Computed values

Ca₁₀AgO₂(PO₄)₆ (P3̄) / HSE06 / calculated direct gap E_g^dir: 1.54 eV
InSnS₂Cl (Pnma) / HSE06 / calculated direct gap E_g^dir: 2.72 eV / calculated E_g (with SOC): 2.47 eV